compound & symmetry & functional & bulk modulus K [GPa] \\
\hline
Al$_5$Mo & P-62m, No. 189 & PBEsol & 120 \\
InAgGe$_2$O$_6$ & R3, No. 146 & SevenNet-0 (machine-learned potential) & 126 \\